DFT results

Task: estimate the transition-state theory on optB88-vdW//r2SCAN+rVV10 result for the reaction [C2H5O]* + Hf(NMe2)4 → NMe2* + [C2H5O]Hf(NMe2)3 (Hf(NMe2)4 = tetrakis(dimethylamido)hafnium) at a full inhibitor layer of ethanol (bound by EtOH → C2H5O* + ½ H2; 6.7 per nm²) on bare W(110) (1.48 nm² cell, gas at 10 Pa) (remark: not checked against measurements; an inhibitor lifts off the surface, over an unknown barrier; an unconfirmed saddle; the separated products may be too high; with estimated vibrations).
Answer: log10 of the site-normalised net rate (s⁻¹) at 150 °C, parallel reactions not considered -25.8, log10 of the site-normalised net rate (s⁻¹) at 250 °C, parallel reactions not considered -22.2 and log10 of the site-normalised net rate (s⁻¹) at 350 °C, parallel reactions not considered -19.7

Task: estimate the transition-state theory on rev-vdW-DF2//r2SCAN+rVV10 result for the reaction O-[C5H13O2Si]* + HfCl4 → O-HfCl3* + [C5H13O2Si]Cl at a full inhibitor layer of trimethoxy(propyl)silane (bound by Si(nPr)(OMe)3 + H* → SiC5H13O2* + CH4O; 1.6 per nm²), less one molecule per cell, on amorphous Ta2O5 with 4.7×10¹⁴ OH/cm² (1.27 nm² slab cell, gas phase at 10 Pa) (remark: not checked against measurements; one patch of a glass that a learned potential made; the slab has a lower form; with estimated vibrations).
Answer: log10 of the site-normalised net rate (s⁻¹) at 150 °C, parallel reactions not considered -16.7, log10 of the site-normalised net rate (s⁻¹) at 250 °C, parallel reactions not considered -11.3 and log10 of the site-normalised net rate (s⁻¹) at 350 °C, parallel reactions not considered -9.5

Task: estimate the transition-state theory on optB88-vdW//r2SCAN+rVV10 result for the reaction [CH3O]* + Hf(NMe2)4 → NMe2* + [CH3O]Hf(NMe2)3 (Hf(NMe2)4 = tetrakis(dimethylamido)hafnium) at a full inhibitor layer of trimethoxy(propyl)silane (bound by Si(nPr)(OMe)3 → SiC5H13O2* + CH3O*; 1.7 per nm²), less one molecule per cell, on clean (100)-oriented TiN surface (1.78 nm² slab cell, gas phase at 10 Pa) (remark: not checked against measurements; from a constrained structure, not a true saddle; in the adsorbed product the ligand only bridges to the surface; its electronic state is in doubt; the constraint may raise the top; the products lie above the transition state; with estimated vibrations).
Answer: log10 of the site-normalised net rate (s⁻¹) at 150 °C, parallel reactions not considered 1.4, log10 of the site-normalised net rate (s⁻¹) at 250 °C, parallel reactions not considered -0.2 and log10 of the site-normalised net rate (s⁻¹) at 350 °C, parallel reactions not considered -1.4

Q: What does transition-state theory on optB88-vdW//r2SCAN+rVV10 give for the reaction Ru(EtCp)2 → C14H17Ru* + H* (by C-H scission; Ru(EtCp)2 = bis(ethylcyclopentadienyl)ruthenium) at a full inhibitor layer of benzenethiol (bound by PhSH → C6H5* + S* + ½ H2; 1.9 per nm²), less one molecule per cell, on Ru (0001), bare (1.57 nm² slab cell, gas phase at 10 Pa) (remark: not checked against measurements; an unconfirmed saddle; assumes that the H is carried off; no path to this product was searched; the inhibitors move aside, over an unknown barrier; with estimated vibrations)?
A: The log10 of the site-normalised net rate (s⁻¹) at 150 °C, parallel reactions not considered is -0.5, the log10 of the site-normalised net rate (s⁻¹) at 250 °C, parallel reactions not considered is 2.1 and the log10 of the site-normalised net rate (s⁻¹) at 350 °C, parallel reactions not considered is 3.4.

Q: What does transition-state theory on r2SCAN+rVV10 give for the reaction Mo(NMe2)4 → Mo(NMe2)3* + NMe2* (Mo(NMe2)4 = tetrakis(dimethylamido)molybdenum) at a full inhibitor layer of bis(dimethylamino)dimethylsilane (bound by SiMe2(NMe2)2 → SiC6H17N2* + ½ H2; 2.0 per nm²) on Mo (110), bare (1.54 nm² slab cell, gas phase at 10 Pa) (remark: not checked against measurements; a product has no bond to the surface, and might desorb; an unconfirmed saddle; its electronic state is in doubt; the inhibitors move aside, over an unknown barrier; the product can fall back, so it assumes a further step that takes 1 s; with estimated vibrations)?
A: The log10 of the site-normalised net rate (s⁻¹) at 150 °C, parallel reactions not considered is -22.7, the log10 of the site-normalised net rate (s⁻¹) at 250 °C, parallel reactions not considered is -21.1 and the log10 of the site-normalised net rate (s⁻¹) at 350 °C, parallel reactions not considered is -20.5.

Task: estimate the transition-state theory on r2SCAN+rVV10 result for the reaction O-H* + Ru(tmm)(CO)3 → O-Ru(CO)3(tmm·H)* (Ru(tmm)(CO)3 = tricarbonyl(trimethylenemethane)ruthenium) at a full inhibitor layer of aniline (bound by aniline + OH* → C6H6N* + H2O; 4.5 per nm²) on amorphous Al2O3 with 7.2×10¹⁴ OH/cm² (1.11 nm² slab cell, gas phase at 10 Pa) (remark: not checked against measurements; from a constrained structure, not a true saddle; one patch of a glass that a learned potential made; the final products' energy is unknown; the slab has a lower form; with estimated vibrations).
Answer: log10 of the site-normalised net rate (s⁻¹) at 150 °C, parallel reactions not considered -96.5, log10 of the site-normalised net rate (s⁻¹) at 250 °C, parallel reactions not considered -78.4 and log10 of the site-normalised net rate (s⁻¹) at 350 °C, parallel reactions not considered -66.1

Q: What does transition-state theory on HSE06-D3(BJ)//r2SCAN+rVV10 give for the reaction O-[C3H9Si]* + Ir(acac)3 → O-Ir(acac)2* + [C3H9Si]acac (Ir(acac)3 = tris(acetylacetonato)iridium) at a full inhibitor layer of (dimethylamino)trimethylsilane (bound by SiMe3(NMe2) + H* → SiC3H9* + C2H7N; 0.7 per nm²) on SiOCH model surface of methylated a-SiO2 (2.8 Si-CH3/nm², 1.4 OH/nm²) (1.45 nm² slab cell, gas phase at 10 Pa) (remark: not checked against measurements; crowded by its periodic images; from a constrained structure, not a true saddle; one patch of a glass that a learned potential made; the final products' energy is unknown; the slab may have a lower form; with estimated vibrations)?
A: The log10 of the site-normalised net rate (s⁻¹) at 150 °C, parallel reactions not considered is -45.5, the log10 of the site-normalised net rate (s⁻¹) at 250 °C, parallel reactions not considered is -37.7 and the log10 of the site-normalised net rate (s⁻¹) at 350 °C, parallel reactions not considered is -32.4.

Q: What does transition-state theory on r2SCAN+rVV10 give for the reaction Si-H* + aniline → Si-NHPh* + H2 on Si(100)-(2×1) with one Si–OH and one Si–H per dimer and all Si–OH sites along the same edge of the row (1.18 nm² slab cell, gas phase at 10 Pa) (remark: this method missed its lab check on sticking probabilities; with estimated vibrations)?
A: The log10 of the site-normalised net rate (s⁻¹) at 150 °C, parallel reactions not considered is -13.9, the log10 of the site-normalised net rate (s⁻¹) at 250 °C, parallel reactions not considered is -11.4, the log10 of the site-normalised net rate (s⁻¹) at 350 °C, parallel reactions not considered is -9.7 and the log10 of the site-normalised net rate (s⁻¹) at 450 °C, parallel reactions not considered is -8.4.